* monoclinic Cu₆NiPt (space group C2/m), neutral Pt-on-Cu antisite (next to 8 Cu, 3 Ni and 1 Pt), vs. pure elements, 32 atoms/cell: HSE (remark: doubtful: it includes the strain energy of another functional's geometry) defect formation enthalpy ΔH_f -0.2 eV
* In2Al3P2Sb3 (space group Cm), neutral O interstitial, 30-atom cell, from the pure elements: AM05 (remark: doubtful: it includes the strain energy of another functional's geometry) defect formation enthalpy ΔH_f -2.9 eV
* rhombohedral Pb₃MgS₄ (space group R3̄m), neutral S monovacancy (next to 6 Pb), vs. pure elements, 32 atoms/cell: HSE (remark: doubtful: it includes the strain energy of another functional's geometry) defect formation enthalpy ΔH_f 2.2 eV
* monoclinic ZrHf₄Se₁₀ (space group C2/m), neutral Hf monovacancy (site 2 of 2), vs. pure elements, 45 atoms/cell: HSE06+D3(BJ) (remark: doubtful: it includes the strain energy of another functional's geometry) defect formation enthalpy ΔH_f 8.2 eV
* tetragonal Al₅CuMoW (space group P4/mmm), neutral Mo monovacancy, vs. pure elements, 32 atoms/cell: GGA-PBEsol defect formation enthalpy ΔH_f 2.1 eV
* monoclinic Al₅Ga₃PAs₇ (space group Pm), neutral Al monovacancy (site 2 of 5), vs. pure elements, 32 atoms/cell: HSE (remark: doubtful: it includes the strain energy of another functional's geometry) defect formation enthalpy ΔH_f 5.4 eV
* orthorhombic NiPt₂Ti₃Si₃ (space group Imm2), neutral Si monovacancy (next to 2 Ni, 2 Pt and 6 Ti), vs. pure elements, 36 atoms/cell: GGA-PBEsol defect formation enthalpy ΔH_f 4.7 eV
* rhombohedral SnMo₆Se₈ (space group R3̄), neutral Mo monovacancy, vs. pure elements, 30 atoms/cell: OFR2 (remark: doubtful: it includes the strain energy of another functional's geometry) defect formation enthalpy ΔH_f 2.2 eV
* MgCu2In (space group P63/mmc), neutral Cu vacancy, 32-atom cell, from the pure elements: OFR2 (remark: doubtful: it includes the strain energy of another functional's geometry) defect formation enthalpy ΔH_f 0.6 eV
* triclinic Ga₇N₂P₂As₃ (space group P1), neutral Ga monovacancy (site 4 of 7), vs. pure elements, 28 atoms/cell: GGA-PBEsol (remark: doubtful) defect formation enthalpy ΔH_f 2.8 eV
* cubic AuLaSrGe (space group F4̄3m), neutral N interstitial, vs. pure elements, 32 atoms/cell: GGA-PBEsol defect formation enthalpy ΔH_f -0.6 eV
* rhombohedral RhTa₂C (space group R3̄m), neutral Rh monovacancy, vs. pure elements, 28 atoms/cell: r²SCAN+SOC (remark: doubtful: it includes the strain energy of another functional's geometry) defect formation enthalpy ΔH_f 3.0 eV
* Ga6N5Sb (space group Pm), neutral O interstitial, 24-atom cell, from the pure elements: GGA-PBEsol (remark: doubtful) defect formation enthalpy ΔH_f -1.1 eV
* tetragonal UK₂O₄ (space group I4/mmm), neutral O monovacancy (2-fold site), vs. pure elements, 35 atoms/cell: SevenNet-0 (machine-learned potential) defect formation enthalpy ΔH_f 3.7 eV
* rhombohedral AgCaF₃ (space group R3c), neutral Cu interstitial, vs. pure elements, 30 atoms/cell: r²SCAN+rVV10 (remark: doubtful: it includes the strain energy of another functional's geometry) defect formation enthalpy ΔH_f 2.3 eV
* tetragonal Zn₄Pt₂Rh (space group I4/mmm), neutral Rh monovacancy, vs. pure elements, 28 atoms/cell: r²SCAN-L (remark: doubtful: it includes the strain energy of another functional's geometry) defect formation enthalpy ΔH_f 1.7 eV
* orthorhombic AlPdY, neutral N interstitial, vs. pure elements, 24 atoms/cell: TM (remark: doubtful: it includes the strain energy of another functional's geometry) defect formation enthalpy ΔH_f -1.1 eV
* hexagonal ZrHfCGe (space group P6̄m2), neutral Hf monovacancy, vs. pure elements, 32 atoms/cell: GGA-PBEsol (remark: doubtful) defect formation enthalpy ΔH_f 5.0 eV
* Hf3Zr3NiBi2 (space group P31m), neutral Zr vacancy, 27-atom cell, from the pure elements: HSE (remark: doubtful: it includes the strain energy of another functional's geometry) defect formation enthalpy ΔH_f 2.7 eV
* triclinic CuMg₂TeO₆ (space group P1), neutral O monovacancy (site 5 of 6), vs. pure elements, 30 atoms/cell: r²SCAN-L (remark: doubtful: it includes the strain energy of another functional's geometry) defect formation enthalpy ΔH_f 3.3 eV
* cubic Mo₁₅Ta (space group Pm3̄m), neutral Mo monovacancy (site 2 of 4), Ta-rich case, periodic cell with 32 atoms: GGA-PBEsol defect formation enthalpy ΔH_f 3.2 eV
* tetragonal Pd₁₄MnW (space group P4/mmm), neutral Mn-on-Pd antisite (site 1 of 5), vs. pure elements, 32 atoms/cell: SevenNet-0 (machine-learned potential) defect formation enthalpy ΔH_f -1.0 eV
* Al3PO7 (space group R3m), neutral O vacancy (2-fold site), 33-atom cell, from the pure elements: PBEsol+D3 (remark: doubtful: it includes the strain energy of another functional's geometry) defect formation enthalpy ΔH_f 4.6 eV
* rhombohedral AgNa₂SbBr₆ (space group R3), neutral Ag monovacancy, vs. pure elements, 40 atoms/cell: SevenNet-l3i5 (machine-learned potential) defect formation enthalpy ΔH_f 0.2 eV